DFT results

formula  space group  functional  net magnetic moment [μB/atom]
Rb2MnZrS4  Fddd  r2SCAN+rVV10  0.00
C4H6CuN8  P21/c  r2SCAN+rVV10  0.05